First-principles data

According to DD-PBE0 on HSE06 geometries, molybdenum at an interstitial site in baddeleyite-type hafnium dioxide (charge -3, spin 1/2, about C1 symmetry, nucleus: O with 4 Hf at 2.11 to 2.25 Å, 3.63 Å from the atom with the most spin) (remark: this charge is never the stable one) has a ¹⁷O hyperfine coupling (Axx + Ayy + Azz)/3 of -9.01 MHz, an anisotropic ¹⁷O hyperfine coupling constant b (A∥ = a + 2b) of -2.55 MHz, a ¹⁷O quadrupole coupling constant of -0.96 MHz and a Voronoi atomic spin population ρ of 0.042 electrons.
According to r2SCAN-D4//ωB97X-D3(BJ), gaseous AlMe2Br (name: bromodimethylaluminium) (remark: not checked against measurements) has an adiabatic electron affinity (AEA) of 0.56 eV and an E(neutral) − E(anion) at the anion's equilibrium geometry of 1.47 eV.